m-hafnia, indium-niobium pair (In_Hf–Nb_Hf), charge +1, spin 1/2, about C1 symmetry, nucleus: O with 2 Hf at 2.03 to 2.09 Å and 1 In at 2.09 Å, 2.81 Å from the atom with the most spin by r2SCAN on HSE06 geometries -> ¹⁷O C_Q -1.65 MHz, spin density integrated over the atom's Voronoi cell 0.037 electrons